Simulation summary

r2SCAN gives CuIn₂ (space group Fddd) an interband ε2 at 3 eV of 8.4 and an interband ε2 at 5 eV of 3.1.
r2SCAN predicts that Sc₄NiPt₅ (space group C2/m) has a bandwidth of hyperbolic dispersion of 0.00 eV and a mean imaginary part of the interband dielectric function from 800 to 2500 nm of 39.
r2SCAN predicts that La₂CeAu₂Zn₂Si₄ (space group Immm) has a ρλ figure of merit along the worst transport axis of 58.5 ×10⁻¹⁶ Ω m² and a transport spin polarisation of -6 %.
r2SCAN predicts that Na₂PbRhF₈ (space group P2/m) has a Rh magnetic moment of 0.57 μ_B.
r²SCAN+U gives Cr(PO4)F (space group P-1) a B/G of 1.47, a longitudinal speed of sound of 5.68 km/s, a shear sound velocity of 3.39 km/s, an average acoustic velocity of 3.75 km/s, a θ_Debye of 494 K and a minimum lattice thermal conductivity of 1.4 W/(m K).
r²SCAN+rVV10 predicts that Rb₄Hf₃S₁₄ (space group C2/c) has an average QTAIM atomic volume of Rb of 27.7 Å³, an average QTAIM atomic volume of Hf of 12.1 Å³ and an average QTAIM atomic volume of S of 28.4 Å³.
r2SCAN gives Ta₄Ni₄Ir₅ (space group I4/m) a magnitude of e²qQ/h at the Ni site of 7.96 MHz and a maximum nickel nuclear quadrupole resonance (NQR) frequency of 3.98 MHz.
r²SCAN+rVV10 predicts that C₃H₅NO₃ (space group P2₁/c) has a dNN(H–N) of 1.02 Å, a dNN(H–O) of 1.04 Å, a dNN(C–H) of 1.09 Å and a dNN(C–O) of 1.22 Å.
HSE06 gives AcRhPbO (space group P4/nmm) a calculated E_gap of 0.0 eV.
r2SCAN predicts that Sr7La (space group Fm-3m) has a bulk modulus B of 14 GPa.
r2SCAN predicts that Y₁₂Pd₆Bi (space group Im3̄) has a principal component of the electric field gradient at the bismuth site of 0.00 ×10²¹ V/m².
r2SCAN predicts that MgV₄Rh₅ (space group P4/mmm) has a bandwidth of hyperbolic dispersion of 0.00 eV and a mean imaginary part of the interband dielectric function from 800 to 2500 nm of 45.
r2SCAN gives HfZrCu₂Ga₂ (space group P6̄m2) an atomic volume of 16 Å³/atom.
r²SCAN+rVV10 predicts that BaHgBr6 (space group P2/m) has an energy offset between the first and second valence bands of 0.04 eV.
r2SCAN predicts that CsEuW₂O₈ (space group C2/c) has a principal component of the electric field gradient at the cesium site of 4.25 ×10²¹ V/m², a (Vxx − Vyy)/Vzz at the Cs site of 0.50, a magnitude of e²qQ/h at the Cs site of 0.352 MHz, a maximum cesium nuclear quadrupole resonance (NQR) frequency of 0.074 MHz, a principal component of the electric field gradient at the tungsten site of 30.3 ×10²¹ V/m² and a (Vxx − Vyy)/Vzz at the W site of 0.75.
HSE06 gives SmUO₄ (space group R3̄m) (remark: 4f levels left out) a calculated minimum direct energy gap of 2.89 eV.
r2SCAN gives zirconium tin carbide MAX phase a 400–700 nm absorption cross section per volume of a sphere in water in the small-particle limit of 14 μm²/μm³ and a 700–1350 nm absorption cross section per volume of a sphere in water in the small-particle limit of 6.7 μm²/μm³.
r2SCAN gives VB₃ (space group R3̄m) a N(EF) of 0.13 per eV per atom.
r²SCAN + spin-orbit coupling gives Rb₂ZrTiS₅ (space group Cmc2₁) a magnitude of the valence-band spin splitting of 24 meV and a conduction-band spin splitting of 23 meV.
r2SCAN gives Ca₄Mg₃Au (space group P4/mmm) an elastic shear modulus of 14.7 GPa, a Young's modulus E of 38.1 GPa, a Poisson's coefficient ν of 0.29, a volumetric mass density of 3.07 g/cc, a bulk modulus of 30.1 GPa and a universal anisotropy factor AU of 2.9.
r2SCAN gives HfRhPtIn (space group I4̄m2) a 400–700 nm absorption cross section per volume of a sphere in water in the small-particle limit of 11 μm²/μm³ and a 700–1350 nm absorption cross section per volume of a sphere in water in the small-particle limit of 3.9 μm²/μm³.
r2SCAN predicts that Sc₄MgSnC₂ (space group P6̄m2) has an E_form of -0.6 eV per atom.
r2SCAN gives CaCu₅Si₂ (space group Immm) an atomic volume of 15 Å³/atom.
r²SCAN+U gives Ca2MnAlO5 (space group Ima2) an interband absorption edge of 0.94 eV, a solar absorptance αs (opaque) of 88 %, a luminous transmittance T_lum for a 10 nm thin film of 82 %, a bandwidth of hyperbolic dispersion of 0.00 eV and a mean imaginary part of the interband dielectric function from 800 to 2500 nm of 0.92.
r2SCAN gives Ag2Hf(BO3)2 (space group C2/m) a principal component of the electric field gradient at the boron site of 2.71 ×10²¹ V/m², a (Vxx − Vyy)/Vzz at the B site of 0.08, a magnitude of e²qQ/h at the B site of 2.66 MHz and a maximum boron nuclear quadrupole resonance (NQR) frequency of 1.33 MHz.
r2SCAN gives HfTiMoAl (space group P4mm) a principal component of the electric field gradient at the hafnium site of 2.09 ×10²¹ V/m², a (Vxx − Vyy)/Vzz at the Hf site of 0.00, a magnitude of e²qQ/h at the Hf site of 170 MHz, a maximum hafnium nuclear quadrupole resonance (NQR) frequency of 36.5 MHz, a principal component of the electric field gradient at the titanium site of 0.69 ×10²¹ V/m² and a (Vxx − Vyy)/Vzz at the Ti site of 0.00.
r2SCAN predicts that ZrNbNi₂Ge₄ (space group P4mm) has a net magnetization of 0.2 μB/atom.
r2SCAN gives recoil-free γ-ray resonance absorption by tin-119 in Heusler Fe₂VSn an isomeric shift of Sn referred to CaSnO₃ or SnO₂ of 1.20 mm/s, a Sn Mössbauer ΔEQ of 0.02 mm/s, a principal component of the electric field gradient at the tin site of -0.21 ×10²¹ V/m² and a (Vxx − Vyy)/Vzz at the Sn site of 0.00.
r2SCAN predicts that Sc₂Pd₃Cu₃ (space group Pmmm) has a CIE 1976 lightness of 79, a CIE a* of -3, a CIELAB b* (+ yellow, − blue) of 0.00 and a CIELAB chroma C* of 3.
r2SCAN gives Cs2Pa3ReO12 (space group R-3m) a dNN(Re–O) of 1.87 Å, a dNN(Pa–O) of 2.14 Å and a dNN(Cs–O) of 3.37 Å.
r2SCAN predicts that RbAgC₂ (space group P4/mmm) has a CBM effective mass of 0.63 m0.
r²SCAN+rVV10 predicts that BiCrSe₃ (space group P2₁/m) has a B/G of 1.94, a longitudinal speed of sound of 3.03 km/s, a shear sound velocity of 1.68 km/s, an average acoustic velocity of 1.87 km/s, a θ_Debye of 190 K and a minimum lattice thermal conductivity of 0.42 W/(m K).